Calculated properties

[HSE06 hybrid DFT] InGa4As5 (space group Cm), (010) surface, 8.1 Å film: computed band gap = 1.7 eV; vs expt.: Ga0.8In0.2As (alloy, F-43m): band gap 1.13 eV (film, 300 K, direct, epitaxial single crystal on (100) GaAs, n = 1e17 to 1e18 cm-3, electroreflectance)
[r2SCAN meta-GGA] Mn₃Co (space group Fm3̄m), (110) surface plane, slab thickness = 7.9 Å: computed band gap = 0.0 eV
[HSE06 hybrid DFT] MgPt2In, (100) film, about 8 Å thick ({110} on the underlying tetragonal axes): computed band gap = 0.0 eV
[HSEsol] Ta₄Mo (space group I4/mmm): computed band gap = 0.0 eV
[r2SCAN meta-GGA] ordered Sr₀.₅Ca₀.₅Mg₃ (space group P4/mmm): computed band gap = 0.0 eV
[HSE06 hybrid DFT] Ir₂Pt (space group I4/mmm), (100) surface plane, slab thickness = 8.2 Å: computed band gap = 0.0 eV
[AM05] ordered In₀.₅Al₀.₅N (space group Pna2₁), (010) surface plane, slab thickness = 13.3 Å: computed band gap = 1.4 eV; vs expt.: In0.5Al0.5N (alloy, wurtzite, P63mc): optical gap 2.56 eV (film, sputtered on sapphire, degenerate n-type 10^20-10^21 cm-3, Burstein-Moss shifted)
[DFT (PBEsol)] Zr₄PtCu (space group P4/mmm), (110) surface plane, slab thickness = 7.0 Å: computed band gap = 0.0 eV
[HSE06 hybrid DFT] MgZnS2 (space group Pnma), (010) surface, 9.1 Å film: computed band gap = 3.4 eV
[HSEsol] NaCaCoH6 (space group F-43m), (110) surface, 9.8 Å film: computed band gap = 4.2 eV
[DFT (PBEsol)] ZrTiCu (space group P4/nmm), (100) surface plane, slab thickness = 4.6 Å: computed band gap = 0.0 eV
[HSE06 hybrid DFT] CsAsF4 (space group C2), (100) surface, 11.4 Å film: computed band gap = 6.2 eV
[HSE06 hybrid DFT] Sc₂Ni₂Si (space group C2/c), (010) surface plane, slab thickness = 7.5 Å: computed band gap = 0.0 eV
[optB86b-vdW] MnAl (space group Pm3̄m), (110) surface plane, slab thickness = 6.2 Å: computed band gap = 0.0 eV
[MS0] Cd₃S₂Se (space group C2/c): computed band gap = 0.2 eV
[HISS+SOC] Zr₂TaSe₆ (space group R3̄): computed band gap = 0.0 eV
[HSE06 hybrid DFT] VMo (space group Fd3̄m), (110) surface plane, slab thickness = 4.3 Å: computed band gap = 0.0 eV
[HISS+SOC] Ga₃AlPAs₃ (space group P3m1), (112̄0) surface plane, slab thickness = 7.9 Å: computed band gap = 2.3 eV
[HSE06 hybrid DFT] La₃V₂N₆ (space group I4/mmm): computed band gap = 0.0 eV
[HSE06 hybrid DFT] Nb₆Mo (space group C2/m), (100) surface plane, slab thickness = 10.2 Å: computed band gap = 0.0 eV
[r2SCAN meta-GGA] Sc₂MnRh₃ (space group P3̄m1), (101̄0) surface plane, slab thickness = 11.5 Å: computed band gap = 0.0 eV
[GW (G0W0@r2SCAN)] LiI (space group Fm-3m), (110) surface, 8.4 Å film: computed band gap = 6.5 eV; vs expt.: bulk LiI (Fm-3m): band gap 6.0 eV
[r2SCAN meta-GGA] BaCo₂N₂, thin (101)-oriented layer, ~8 Å thick, indexed on the ordered crystal's axes, outermost Co replaced by Cu (remark: doubtful): computed band gap = 0.4 eV
[HSE12] BaYPt₂ (space group P4/mmm), (110) surface plane, slab thickness = 10.1 Å: computed band gap = 0.0 eV
[HSE06 hybrid DFT] Pt₄Sn₃GeSe₄ (space group P1): computed band gap = 0.6 eV
[HSE06+D3(BJ)] ZrSn2S2Se4 (space group Cm): computed band gap = 0.9 eV
[HISS+SOC] Rh₂In₂Sn (space group P3̄m1): computed band gap = 0.0 eV
[HISS] Ga₂O₃ (space group Pbcn): computed band gap = 5.5 eV; vs expt.: Ga2O3 (β, C2/m): band gap 4.8 eV (298 K)
[r2SCAN meta-GGA] Sc₂Zr₂O₇ (space group C2/m): computed band gap = 4.9 eV
[DFT (PBEsol)] TiRhZn (space group Cmcm): computed band gap = 0.0 eV
[vdW-DF2] VPd₂, thin (100)-oriented layer, t ≈ 12 Å, outermost Pd atoms replaced with Pt: computed band gap = 0.0 eV
[rev-vdW-DF2] SrZn2Sn2 (space group P21/m), (100) surface, 18.7 Å film: computed band gap = 0.0 eV